r2SCAN predicts that orthorhombic AsNb$_{8}$P$_{7}$ [Cmm2] ((010) biaxial strain, ε = +0.8%) has a maximum first-shell bond length around phosphorus of 2.574 Å and a relative change in the (010) interplanar spacing of -0.642 %.